Calculations on the aqueous oxidation of the Si-Ge bond of SiH2-Ge on an edge of a ten-atom cage cut from silicon and capped with H, as on a (100) face, with Si elsewhere (a cluster model of SiGe) by peracetic acid (3 further explicit waters, etchant at 1 mol/L, one-step oxidation) with LC-ωPBE-D3(BJ)/SMD//B3LYP-D4 (remark: this method missed its lab check; a structure keeps a stray imaginary mode) yield a Gibbs energy of the transition state relative to the separated reactants (Ge-O forms, Si-O forms, Si-Ge breaks, O-O breaks and H transfer, 25 °C) of 137.6 kJ/mol. With r2SCAN+rVV10, we obtain for Re interstitial within a freestanding 2H-MoS2 monolayer (remark: the same atoms are lower as another defect; such values missed their lab check) a transition level above valence band (+1/0) of 0.67 eV, a transition level below conduction band (+1/0) of 1.09 eV, a transition level relative to the vacuum level (+1/0) of -5.49 eV, a transition level above valence band (0/-1) of 1.72 eV, a transition level below conduction band (0/-1) of 0.05 eV and a transition level relative to the vacuum level (0/-1) of -4.44 eV. With rev-vdW-DF2, we obtain for an ordered monolayer of the alkene C8H7F9 (Si-H* + R-CH=CH2 → Si-CH2CH2R*, R = 1H,1H,2H,2H-perfluorohexyl) on H–Si(111) (one H on each surface Si) (2.61 molecules/nm², 1 per cell) (remark: this kind of calculation missed its lab check) a monolayer thickness (from the uncoated surface's top atom to the molecules', not counting H) of 8.7 Å. With LDA on r2SCAN+rVV10 geometries, we obtain for a free-standing (-111) film of 6 cation layers cut from monoclinic (P21/c) Hf0.5Zr0.5O2 (Hf and Zr in alternate planes, with 2 H2O taken up on each face, doped with 2 La for Hf and 1 O vacancy per 44 Å² cell, dopants in the outermost cation layer at the face with the higher vacuum level before doping) (remark: not checked against measurements; includes a lasting rearrangement of the host; sensitive to the arrangement of H) a change on doping in the vacuum-level step (face with the higher vacuum level before doping minus face with the lower vacuum level before doping) of -0.30 eV.